Compound & Space group & Method & Remark & Result \\
\hline
rhombohedral thallium antimony telluride & No. 166 & r²SCAN+rVV10 & - & theoretical E$_{g}$ (direct) 0.21 eV \\
GaTi3O6 & P-1 & r²SCAN+U & the magnetic order is undecided & magnetic moment per atom 0.12 μB per atom \\